Calculated properties

Calculations on ScNi3Si2 (C2/m) with r²SCAN, quasi-harmonic to first order yield a mean linear thermal expansion at 300 K by r2SCAN of 9.6 10⁻⁶/K, a mean linear thermal expansion from 300 to 1000 K by r2SCAN of 10.65 10⁻⁶/K, a mean Grüneisen parameter at 300 K by r2SCAN of 1.67 and a thermal pressure coefficient at 300 K by r2SCAN of 4.74 MPa/K.